DFT results

With r2SCAN+rVV10, we obtain for the reaction O-SbCl2* + Te(SiMe3)2 → O-SbCl(Te(SiMe3))* + SiMe3Cl (ligand swap with a co-reactant; following O-H* + SbCl3 → O-SbCl2* + HCl; the grafted Sb is bonded to one O of the surface) on α-cristobalite SiO$_2$(101) surface with a single-silanol density of 4.9 nm⁻² (A = 1.63 nm² per surface cell) (remark: not checked against measurements) a pre-reaction adsorption energy, negative when bound of -1.01 eV, an overall reaction energy, from separated reactants to separated products of -0.44 eV, an overall reaction energy at the best site found, separated reactants to separated products of -0.79 eV, a reaction energy ΔE, separated reactants → adsorbed products (before desorption) of -1.17 eV and an E$_{des}$ (product) of 0.74 eV.